Computed values

[PET-OMat-S (machine-learned potential)] Ga₂AlAs₃ (Cc, No. 9): VRH shear modulus G = 39.38 GPa, polycrystalline Young's modulus (Hill) = 97.45 GPa, largest normal-mode wavenumber at the simulation cell's Brillouin-zone center = 340.7 cm^-1, energy difference ΔE with respect to the Imm2 ordered configuration = 0.047 meV/atom
[DFT (LDA)] Ga₃P₂As (Cc, No. 9), -3% biaxial strain in the (001) plane, other dimensions held (remark: doubtful): me* = 0.37 m0